Simulation summary

Formula  Symmetry  Theory  Electrons per atom (filled shells, Si 3p)  Electrons per atom (filled shells, S 3p)  Band centre from the valence band top (filled shells, S 3p) [eV]
monoclinic Mg<sub>4</sub>SiS<sub>6</sub>  #9  r²SCAN  2.3  5.2  -1.97